Calculated properties

With rev-vdW-DF2//r2SCAN+rVV10, we obtain for the reaction O-Al(NMe2)2* + H2O → O-Al(NMe2)(OH)* + HNMe2 (co-reactant's ligand exchange; following O-H* + Al(NMe2)3 → O-Al(NMe2)2* + HNMe2; the grafted Al is bonded to one O and one OH of the surface) on hydroxylated α-cristobalite SiO2(101) (single silanols, 4.9 OH/nm²) (1.63 nm² cell) (remark: not checked against measurements; other bonds change too) a reaction energy (from the separated reactants to the separated products) of -2.15 eV.
With DFT (r2SCAN), we obtain for an O atom (bonded to 4 Zn; 3.95 Å from the defect) at an O vacancy (charge 0; the missing O was bonded to 1 Ga and 3 Zn; nearest metals Ga at 1.4 Å, Zn at 2.0 Å, Zn at 2.4 Å, Zn at 2.5 Å and Ga at 3.4 Å) in amorphous Ga-Zn oxide (Ga:Zn = 1:2) (remark: such values missed their lab check; a learned potential made the glass; includes a lasting rearrangement of the glass) a quadrupole coupling C_Q of ¹⁷O of -2.07 MHz and a field-gradient asymmetry η of 0.20.
Calculations on R3m InGaZnO4 with 11.1% of the Zn atoms replaced by Re (1.4×10²¹ cm⁻³) (crystal with Ga and Zn in separate layers, periodic array of neutral dopants, at the undoped r2SCAN lattice, site symmetry 1, no spin-orbit coupling) with HSE06 on r2SCAN geometries (remark: not checked against measurements; another form is close in energy, and other methods may prefer it) yield a calculated mean energy of the lowest majority-spin impurity band in the gap (above the valence band edge) of 1.23 eV, a calculated bottom of the lowest majority-spin impurity band in the gap (above the valence band edge) of 1.23 eV, a calculated top of the lowest majority-spin impurity band in the gap (above the valence band edge) of 1.25 eV, a filling of the lowest majority-spin impurity band in the gap of 100 %, a share on Re of the lowest majority-spin impurity band in the gap of 69 % and a share on Re's neighbors of the lowest majority-spin impurity band in the gap of 17 %.
Calculations on one impact of a neutral 25 eV Kr atom on bare monoclinic HfO2(-111) (incident along the normal, aimed at a point 0.1 Å from the highest Hf atom, on a line that passes 1.69 Å from O at the top and 0.10 Å from Hf 0.9 Å below the top, slab at 0 K) with r2SCAN molecular dynamics (remark: not checked against measurements; one trajectory, not a mean) yield a number of the slab's bonds left broken of 0.00.
Calculations on an O atom (neighbours Ga at 1.83 Å (which has 4 O), Ga at 1.87 Å (4 O), Ga at 1.89 Å (5 O)) in amorphous Ga-Zn oxide (Ga:Zn = 5:1) (defect-free, quenched sample 8, 1 eV broadening, energy scale calibrated to ZnO's measured peak) with LAK with a full core hole on r2SCAN geometries (remark: such values missed their lab check; a learned potential made the glass) yield an onset of the O K-edge absorption (where the cross-section reaches 0.25 Mb) of 533.50 eV, a centroid of the O K-edge absorption (over 528 to 548 eV) of 538.84 eV, a peak energy of the O K-edge absorption (1st of 2 peaks) of 535.6 eV and a peak energy of the O K-edge absorption (2nd of 2 peaks) of 546.0 eV.
With transition-state theory with Eckart tunneling on ωB97M-V//ωB97X-D3(BJ), we obtain for Pt(CH3)Cl(CO)2 + Al(CH3)3 → Pt(CH3)2(CO)2 + Al(CH3)2Cl (gas-phase ligand exchange) (remark: not checked against measurements; overstated, as the saddle lies below the reactants) a log10 of the rate constant in cm³ molecule⁻¹ s⁻¹ (100 °C, high-pressure limit) of -13.6, a log10 of the rate constant in cm³ molecule⁻¹ s⁻¹ (200 °C, high-pressure limit) of -14.0, a log10 of the rate constant in cm³ molecule⁻¹ s⁻¹ (300 °C, high-pressure limit) of -14.2 and a log10 of the rate constant in cm³ molecule⁻¹ s⁻¹ (400 °C, high-pressure limit) of -14.4.
Calculations on a Ga atom (bonded to 5 O; 2.70 Å from the defect) at interstitial H (charge +1; as a hydroxyl; nearest metals Ga at 2.2 Å, Ga at 2.4 Å, Ga at 2.7 Å, Ga at 2.7 Å and Ga at 2.8 Å) in indium gallium oxide (amorphous, 1 In per 2 Ga) with DFT (r2SCAN) (remark: not checked against measurements; a learned potential made the glass; includes a lasting rearrangement of the glass; without the cell's charged background, about 0.2 eV higher per unit of positive charge; with the core hole its sign may differ) yield an initial-state Ga 1s binding-energy shift (relative to its element's mean in the defect-free film) of 0.23 eV and an initial-state Ga 1s binding-energy shift (relative to the same atom without the defect) of 0.29 eV.
With DFT (r2SCAN), we obtain for a Bi–N defect pair (Bi_Ge–N_Ge) in diamond-cubic germanium (at the measured lattice, charge 0, C3v symmetry, atom: the defect's N, with 3 Ge as neighbours) an on-site force constant (stiffest axis, with all other atoms held) of 14.4 eV/Å², an on-site force constant (middle axis, with all other atoms held) of 14.4 eV/Å² and an on-site force constant (softest axis, with all other atoms held) of 2.42 eV/Å².